Calculated properties

| formula | space group | case | method | electronic DOS in a window of about ±0.2 eV centered on the Fermi energy [states/eV per atom] | E_strain [meV/atom] | uniaxial tensile stress (negative in compression) [GPa] |
|---|---|---|---|---|---|---|
| tetragonal Nb₄Co₃Ir | I4/mmm, No. 139 | -4.5% uniaxial strain along [110], other dimensions held | r²SCAN+SOC | 0.882 | 26.05 | -13.30 |